According to optB88-vdW, V5MoFe2 intermetallic [I4/mmm] has a density of states within about 0.4 eV of the Fermi level of 0.856 states/eV per atom.
At the OFR2 level, Ti3TaNb2Ge4 [Amm2] shows a density of states within about 0.4 eV of the Fermi level of 0.436 states/eV per atom.
At the r2SCAN+D3(BJ)-ATM+SOC level, CsCl-type YIn shows a density of states within about 0.4 eV of the Fermi level of 0.522 states/eV per atom.
According to optB88-vdW, beta-Cr2N has a density of states within about 0.4 eV of the Fermi level of 1.100 states/eV per atom.
According to r2SCAN, a neutral O vacancy defect in manganese oxide MnO2 [Pnnm] (calculated in a cell of 24 atoms) has a density of states within about 0.4 eV of the Fermi level of 0.125 states/eV per atom, a net spin moment of the cell of 0.014 μB and a largest spin moment on one atom of 3.352 μB.
According to r2SCAN+D3(BJ), substitutional Al on the Si site in 1T-SiTe2 (11.1% Al doping) (remark: doubtful) has a density of states within about 0.4 eV of the Fermi level of 0.350 states/eV per atom.
According to LDA, neutral C in an interstitial position in hafnium zirconium cobalt silicide HfZrCoSi2 [C2/m] (calculated in a cell of 30 atoms) has a density of states within about 0.4 eV of the Fermi level of 0.566 states/eV per atom.
According to r2SCAN, CoIn2 [I4/mcm] (remark: doubtful) has a density of states within about 0.4 eV of the Fermi level of 0.627 states/eV per atom.
At the r2SCAN+rVV10 level, Cu substituting for Fe in Fe2Co3Pt3 [Pmmm] (1 in 8) shows a density of states within about 0.4 eV of the Fermi level of 0.656 states/eV per atom, a spin polarisation near the Fermi level of -59.43 %, a net spin moment of the cell of 49.98 μB and a largest spin moment on one atom of 3.301 μB.
According to LAK, the nickel indium gallium nitride Ni6InGaN [F-43m] has a density of states within about 0.4 eV of the Fermi level of 0.572 states/eV per atom.
According to AM05, neutral Ni on the Cu site in Rh3Ni3Cu2Al8 intermetallic [P4/mmm] (calculated in a cell of 32 atoms) has a density of states within about 0.4 eV of the Fermi level of 0.403 states/eV per atom.
At the optB86b-vdW level, PdAg8 intermetallic [I4/mmm] shows a density of states within about 0.4 eV of the Fermi level of 0.237 states/eV per atom.
At the r2SCAN+SOC level, substitutional Nb on the Ta site in TaRuPd2 intermetallic [P4/mmm] (1-in-8 replacement) shows a density of states within about 0.4 eV of the Fermi level of 0.640 states/eV per atom.
At the LDA level, substitutional Au on the Pd site in PdAl intermetallic [P2_13] (1-in-16 replacement) shows a density of states within about 0.4 eV of the Fermi level of 0.216 states/eV per atom.
At the HSE06 level, Pd substituting for Ru in Ru2B3 [P63/mmc] (3.57% Pd) shows a density of states within about 0.4 eV of the Fermi level of 0.147 states/eV per atom.
At the HSE06 level, the yttrium tin telluride Y3SnTe2 [C2/c] shows a density of states within about 0.4 eV of the Fermi level of 0.272 states/eV per atom.
At the HSE06 level, P substituting for Cu in Cu3AsS4 [P-43m] (1 in 12) shows a density of states within about 0.4 eV of the Fermi level of 0.218 states/eV per atom.
At the v2-sregTM level, substitutional Pt on the Pd site (next to 6 Sn and 3 Y) in YPdSn intermetallic [P31m] (1-in-9 replacement) shows a density of states within about 0.4 eV of the Fermi level of 0.408 states/eV per atom.
At the PBEsol level, substitutional In on the Sb site in Sn4SbAs2 [I-42m] (1-in-5 replacement) shows a density of states within about 0.4 eV of the Fermi level of 0.338 states/eV per atom.
According to HSE06, Ni substituting for Pt in YPt2Ge [P63/mmc] (1 in 16) has a density of states within about 0.4 eV of the Fermi level of 0.290 states/eV per atom.
According to HISS, Na substituting for Cu in Pt7Cu [Fm-3m] (1 in 4) has a density of states within about 0.4 eV of the Fermi level of 0.762 states/eV per atom.
At the r2SCAN level, the uranium scandium sulfide UScS3 [Cmcm] shows a density of states within about 0.4 eV of the Fermi level of 0.515 states/eV per atom, a spin polarisation near the Fermi level of 77.13 % and a largest spin moment on one atom of 2.297 μB.
According to HSE06, substitutional N on the C site (next to 3 Nb and 3 V) in vanadium niobium tantalum carbide V2NbTa2C5 [R-3m] (1-in-20 replacement) (remark: doubtful: the cells may differ in a second way, such as a distortion that only some of them made, so their differences needn't come from the stated change) has a density of states within about 0.4 eV of the Fermi level of 0.259 states/eV per atom.
At the HSE06 level, substitutional In on the Sn site in V3Sn intermetallic [P4/mmm] (1-in-8 replacement) shows a density of states within about 0.4 eV of the Fermi level of 0.647 states/eV per atom.